First-principles data

According to r2SCAN, NiSi2 (nickel disilicide) in Fm-3m, no. 225 (CaF2-type) has a Bader charge of Ni (on the site beside 8 Si) of -1.02 e and a Bader charge of Si (on the site beside 4 Ni and 6 Si) of 0.51 e.
At the r2SCAN level, Sm-doped tetragonal (P42/nmc) Hf0.5Zr0.5O2 with Sm on 12.5% of cation sites and compensating vacancies on 3.12% of O sites (fully relaxed, single Hf14Zr14Sm4O62 SQS) (remark: not checked against measurements; the tetragonal cell is distorted, and is tetragonal only on average; nearer to cubic than to tetragonal) shows an average ion-clamped dielectric constant ε_∞ of 4.82.
At the PBEsol ΔSCF on r²SCAN+rVV10 geometries level, a surface O atom (bonded to H and 2 Al, and to Hf of the adsorbate; 0.1 Å above the adsorbate-free surface's top heavy atom; one of 2 alike) beside the adsorbed product of the step O-H* + Hf(OMe)4 → O-Hf(OMe)3* + MeOH on hydroxyl-covered (0001) face of alpha-Al2O3 bearing 15.3 bridged OH groups per square nanometre (at a coverage of 0.73/nm²) (remark: its lab check passed, but had no case like this; the product may have lower forms) shows an O 1s core ionization energy (relative to the vacuum level of the surface with no adsorbate, calibrated using one experimental peak) of 536.25 eV and an O 1s core-level shift with respect to the substrate line of 1.91 eV.
According to ωB97M-V//ωB97X-D3(BJ), the formation of IrF5 and HF from IrF6 and a free H atom via gas-phase abstraction (remark: this method missed its lab check on transition metals' reaction enthalpies; a ground state's spin is unsure; strong spin-orbit coupling is left out) has a ΔH of reaction at 298 K of -258.7 kJ mol⁻¹, a Gibbs free energy of the products relative to the reactants at 100 °C and 1 bar of -285.8 kJ mol⁻¹, a Gibbs free energy of the products relative to the reactants at 200 °C and 1 bar of -292.5 kJ mol⁻¹, a Gibbs free energy of the products relative to the reactants at 300 °C and 1 bar of -298.9 kJ mol⁻¹ and a Gibbs free energy of the products relative to the reactants at 400 °C and 1 bar of -305.0 kJ mol⁻¹.